{"formula": "Be3TeSe2", "sg": "No. 36", "xc": "derived from a search for surface states (r²SCAN+rVV10)", "remark": "may differ on a face or cut of like energy", "surface-to-bulk band gap ratio (semilocal DFT) [%]": 92}
{"formula": "Mg2CdZn2S5", "sg": "No. 6", "xc": "derived from a search for surface states (r²SCAN)", "remark": "may differ on a face or cut of like energy", "surface-to-bulk band gap ratio (semilocal DFT) [%]": 91}
{"formula": "CuAlTeS", "sg": "No. 9", "xc": "derived from a search for surface states (r²SCAN)", "remark": "may differ on a face or cut of like energy", "surface-to-bulk band gap ratio (semilocal DFT) [%]": 68}
{"formula": "Al4As3P", "sg": "No. 121", "xc": "derived from a search for surface states (r²SCAN)", "remark": "may differ on a face or cut of like energy", "surface-to-bulk band gap ratio (semilocal DFT) [%]": 80}
{"formula": "tetragonal BaTiO3", "sg": "P4mm", "xc": "derived from a search for surface states (r²SCAN)", "surface-to-bulk band gap ratio (semilocal DFT) [%]": 100}
{"formula": "Mg6SbAsN2", "sg": "No. 123", "xc": "derived from a search for surface states (r²SCAN+rVV10)", "remark": "may differ on a face or cut of like energy", "surface-to-bulk band gap ratio (semilocal DFT) [%]": 77}
{"formula": "alpha-GaPO4", "sg": "P3121", "xc": "derived from a search for surface states (r²SCAN)", "surface-to-bulk band gap ratio (semilocal DFT) [%]": 91}
{"formula": "tin(IV) sulfate", "sg": "No. 14", "xc": "derived from a search for surface states (r²SCAN)", "remark": "may differ on a face or cut of like energy", "surface-to-bulk band gap ratio (semilocal DFT) [%]": 90}
{"formula": "CdBeTe2", "sg": "No. 9", "xc": "derived from a search for surface states (r²SCAN+rVV10)", "remark": "may differ on a face or cut of like energy", "surface-to-bulk band gap ratio (semilocal DFT) [%]": 100}
{"formula": "TmAgSe2", "sg": "No. 19", "xc": "derived from a search for surface states (r²SCAN)", "remark": "may differ on a face or cut of like energy; 4f levels left out", "surface-to-bulk band gap ratio (semilocal DFT) [%]": 100}
{"formula": "Mg3Be6Ga8Al2N16", "sg": "No. 164", "xc": "derived from a search for surface states (r²SCAN)", "surface-to-bulk band gap ratio (semilocal DFT) [%]": 90}
{"formula": "Mg2ZnBeTe4", "sg": "No. 7", "xc": "derived from a search for surface states (r²SCAN+rVV10)", "remark": "may differ on a face or cut of like energy", "surface-to-bulk band gap ratio (semilocal DFT) [%]": 99}
{"formula": "Dy2Ge3O9", "sg": "No. 2", "xc": "derived from a search for surface states (r²SCAN)", "remark": "4f levels left out", "surface-to-bulk band gap ratio (semilocal DFT) [%]": 86}
{"formula": "Be4ZrN4", "sg": "No. 13", "xc": "derived from a search for surface states (r²SCAN)", "remark": "may differ on a face or cut of like energy", "surface-to-bulk band gap ratio (semilocal DFT) [%]": 100}
{"formula": "Ga3AsTe3", "sg": "No. 160", "xc": "derived from a search for surface states (r²SCAN+rVV10)", "surface-to-bulk band gap ratio (semilocal DFT) [%]": 100}
{"formula": "MgZn2Be3Te6", "sg": "No. 122", "xc": "derived from a search for surface states (r²SCAN+rVV10)", "remark": "may differ on a face or cut of like energy", "surface-to-bulk band gap ratio (semilocal DFT) [%]": 95}
{"formula": "MgCd7Te8", "sg": "F-43m", "xc": "derived from a search for surface states (r²SCAN+rVV10)", "surface-to-bulk band gap ratio (semilocal DFT) [%]": 99}
{"formula": "β-gallium(III) selenide", "sg": "No. 9", "xc": "derived from a search for surface states (r²SCAN)", "surface-to-bulk band gap ratio (semilocal DFT) [%]": 100}
{"formula": "In7Te10", "sg": "No. 155", "xc": "derived from a search for surface states (r²SCAN+rVV10)", "remark": "may differ on a face or cut of like energy; a learned potential puts a cut that couldn't be used 0.11 J/m² lower", "surface-to-bulk band gap ratio (semilocal DFT) [%]": 90}
{"formula": "LuAuO2", "sg": "No. 166", "xc": "derived from a search for surface states (r²SCAN)", "surface-to-bulk band gap ratio (semilocal DFT) [%]": 99}
{"formula": "BaCu2SiTe4", "sg": "No. 152", "xc": "derived from a search for surface states (r²SCAN)", "remark": "may differ on a face or cut of like energy", "surface-to-bulk band gap ratio (semilocal DFT) [%]": 76}
{"formula": "Be2GaPN4", "sg": "No. 31", "xc": "derived from a search for surface states (r²SCAN)", "surface-to-bulk band gap ratio (semilocal DFT) [%]": 94}
{"formula": "AgBe2AlTe4", "sg": "No. 82", "xc": "derived from a search for surface states (r²SCAN+rVV10)", "surface-to-bulk band gap ratio (semilocal DFT) [%]": 79}
{"formula": "Mg23ZnSb4As4N8", "sg": "No. 123", "xc": "derived from a search for surface states (r²SCAN)", "remark": "may differ on a face or cut of like energy; a learned potential puts a cut that couldn't be used 0.21 J/m² lower", "surface-to-bulk band gap ratio (semilocal DFT) [%]": 52}
{"formula": "Ag2BeSiSe2S2", "sg": "No. 7", "xc": "derived from a search for surface states (r²SCAN+rVV10)", "surface-to-bulk band gap ratio (semilocal DFT) [%]": 97}
{"formula": "TlSe-type thallium indium disulfide", "xc": "derived from a search for surface states (r²SCAN)", "surface-to-bulk band gap ratio (semilocal DFT) [%]": 100}
{"formula": "ZnBe3Se4", "sg": "No. 6", "xc": "derived from a search for surface states (r²SCAN+rVV10)", "remark": "may differ on a face or cut of like energy", "surface-to-bulk band gap ratio (semilocal DFT) [%]": 88}
{"formula": "CaPbS2", "sg": "No. 65", "xc": "derived from a search for surface states (r²SCAN+rVV10)", "remark": "may differ on a face or cut of like energy", "surface-to-bulk band gap ratio (semilocal DFT) [%]": 98}
{"formula": "InGaAl2Te6", "sg": "No. 1", "xc": "derived from a search for surface states (r²SCAN)", "remark": "may differ on a face or cut of like energy", "surface-to-bulk band gap ratio (semilocal DFT) [%]": 100}
{"formula": "Cu2MgBeAl2Te4Se2", "sg": "P2", "xc": "derived from a search for surface states (r²SCAN)", "remark": "may differ on a face or cut of like energy", "surface-to-bulk band gap ratio (semilocal DFT) [%]": 95}
{"formula": "AgGaSi3H2Br2Cl", "sg": "C2/m", "xc": "derived from a search for surface states (r²SCAN)", "surface-to-bulk band gap ratio (semilocal DFT) [%]": 100}
{"formula": "Mg6ZnAlSbTe7", "sg": "Pma2", "xc": "derived from a search for surface states (r²SCAN+rVV10)", "remark": "may differ on a face or cut of like energy", "surface-to-bulk band gap ratio (semilocal DFT) [%]": 98}